Crystal & Symmetry & System & Theory & Remark & Volume [Å³ per atom] \\
\hline
Mo2TiVO8 & #65 & - & HISS & not the ground state & 10 \\
Ag4Hf2Se5S & #6 & - & PET-OMat-S (machine-learned potential) & - & 26 \\
MgLa2Cu3Al4 & #115 & - & LDA & - & 19 \\
Y7Ni2TeSe & #44 & -1% axial strain in the [001] direction & MACE-MPA-0 (machine-learned potential) & - & 25 \\